DFT results

Task: estimate the r2SCAN+rVV10 result for a neutral N atom on As's site in bare c(4×4)β-reconstructed GaAs(001) surface (A = 1.28 nm² per surface cell) (remark: this method missed its lab check).
Answer: layer-8-to-surface segregation energy, negative if favored 0.98 eV, segregation energy from the eighth atomic layer to the second atomic layer (a fourfold site next to two anions) (negative if favourable) 0.43 eV, segregation energy from the eighth atomic layer to the second atomic layer (a threefold site next to one anion) (negative if favourable) -0.18 eV, E_seg(8→4) (negative = favourable) -0.67 eV and energy of segregation from the 8th to the 6th atomic layer (negative when favoured) 0.02 eV

Task: estimate the HSE06 hybrid DFT result for near-interface N_Si in the SiO2/Si(001) system (1.5 Å into the Si from interface 2, at a site bonded to 2 O + 2 Si, Fermi level at the VBM of Si, against N2 molecules and Si) (remark: one site in one model; includes a wider rearrangement of the stack; its rebonding leaves an atom further out short of a bond; not checked against measurements).
Answer: defect formation energy E_f for q = +1 2.38 eV and defect formation energy E_f for q = 0 2.30 eV

Task: estimate the HSE06 (partly with r2SCAN force constants) + T-matrix result for Al at an interstitial site in β-SiC (charge state +3) (remark: not checked against measurements; the defect's scattering is probably a little low; a charged defect's resonance can depend on the cell's size).
Answer: lowest frequency of resonant phonon scattering, identified from phase shifts, sharp or broad 10 THz

Task: estimate the r2SCAN with HSE06 band edges + a polaron self-interaction correction result for a substitutional B impurity at the Zr site in zircon-type ZrSiO4 (remark: such peaks were too low in GaN; this method missed its lab check on levels).
Answer: luminescence band maximum for radiative capture of an electron by the defect with charge 0 3.45 eV

Task: estimate the r2SCAN+rVV10//rev-vdW-DF2 result for the reaction SiH3CH3* → CH3* + SiH3* on Si-terminated NiSi2(111) precovered with 5.2 CH2CHCH2 per nm² (in-plane cell area 1.15 nm²) (remark: the same calculation in rev-vdW-DF2 missed its lab check on clean surfaces' barriers; the layer has a lower arrangement that the search missed; the barrier may be too high, as the path starts above the reactants' lowest state; the layer rearranges into a higher form than its reference, and a lower one may exist; the search may have missed a lower arrangement of the layer; it binds differently on the clean surface).
Answer: coverage-induced shift of the transition-state energy from its clean-surface value, both relative to the gas phase 1.63 eV

Task: estimate the harmonic transition-state theory on optB88-vdW//rev-vdW-DF2 result for the dissociation of adsorbed Ta(CH3)3Cl2 into adsorbed Ta(CH3)2Cl2 and CH3 on Si-terminated TaSi2(10-12) with 7.9 preadsorbed Cl atoms per nm² (in-plane cell area 1.53 nm²) (remark: the same calculation in rev-vdW-DF2 missed its lab check on clean surfaces' barriers; the surface itself rearranges; counts from the reactant's rearranged layer; the top may be too high, as its layer is in a higher form than the reactant's; may include a further rebuilding of the surface; DFT didn't follow the whole path; may be too fast, as any rise to the separated fragments isn't counted).
Answer: log10 of the unblocked reaction probability per gas-surface encounter at 300 °C (no blocking by the layer) -9.4

Q: What does rev-vdW-DF2 give for the band of the O-H stretch of hydrogen-bonded OH bonded to Si (2 modes per cell) at the reacting site before the step Hf-O-H* + InMe3 → Hf-O-InMe2* + CH4 (earlier: HfCl4 binds at O-H and loses Cl as HCl, then H2O replaces the grafted group's Cl with OH, releasing HCl (three times)) on α-cristobalite SiO2(101) with 4.9 single silanols per nm² (1.6 nm² cell)?
A: The mean length of the bonds involved in the stretch is 0.995 angstrom.

Q: What does TASK give for O on N's site with added H near the interface of Al2O3 on GaN(0001) (d = 4.1 Å into GaN, interface 1: Ga-polar GaN(0001)/Al2O3) (remark: one site in one model; a metastable level in HSE06; the passivant doesn't stay bonded at the defect; the same calculation in HSE06 missed its lab check)?
A: The +1/0 trap level above the GaN valence band edge is 0.43 eV.

Q: What does RPBE give for bcc W Σ5 (310)[001] symmetrical tilt grain boundary with Ti impurity (0.79 nm² per solute atom) (remark: the same calculation in r2SCAN missed its lab check)?
A: The minimum segregation energy over all sites, relative to a substitutional site in bulk W (negative if bound) is 0.13 eV.

Task: estimate the r2SCAN meta-GGA result for vacancy-assisted Sc migration in cubic Ag in Fm-3m, cubic (substituting for Ag, as a complex with a vacant Ag site) (remark: not checked against measurements).
Answer: migration barrier in all three dimensions 0.59 eV, highest saddle-point energy for solute jumps, relative to the most stable solute–vacancy pair 0.58 eV and impurity–vacancy binding energy (positive if attractive) 0.02 eV

Q: What does PBEsol on HSE06 geometries give for a substitutional Mo impurity at the Ti site in antiferrodistortive SrTiO3 (charge -1, spin 3/2, about C4h symmetry, nucleus: Ti with 6 O at 1.88 to 1.99 Å, 3.9 Å from the atom with the most spin, mean of 6 alike) (remark: hardly checked against measurements for such a metal; much of the isotropic part may be the PAW potential's error; some of the distortion may be the host's own; the orbital term is left out, and may be large)?
A: The ⁴⁷Ti isotropic hyperfine coupling constant is 1.90 MHz.

Q: What does LAK on r2SCAN geometries give for an O atom (bonded to 3 In; to 4 In without the defect; 3.31 Å from the defect) at interstitial H (charge -1; as a hydroxyl; nearest metals In at 2.6 Å, In at 2.6 Å, In at 2.9 Å, In at 3.2 Å and In at 3.5 Å) in a-InGaO (In:Ga = 3:1) (remark: such values missed their lab check; a learned potential made the glass; metals trap two of the electrons, and in HSE06 such forms are almost never as stable as charge +1)?
A: The ¹⁷O C_Q is -4.65 MHz.